Computed values

The band of the O-H stretch of OH bonded to Si (the lower in wavenumber of 2 such; one mode per cell) at the reacting site after the step Y-O-H* + HfCl4 → Y-O-HfCl3* + HCl (earlier: YCp3 binds at O-H and loses Cp as CpH, then H2O replaces the grafted group's Cp with OH, releasing CpH (twice)) on α-cristobalite SiO2(101) slab bearing 4.9 single silanols (≡Si-OH) per square nanometer of surface (simulation cell of 1.6 nm²) was studied in GGA-PBEsol (remark: such values missed their lab check in r2SCAN+rVV10; another conformer than in r2SCAN+rVV10; one OH had gained or lost an atom beforehand, which the equation doesn't show; the product may have lower forms), where its vibrational frequency in the harmonic approximation equals 3631 cm⁻¹.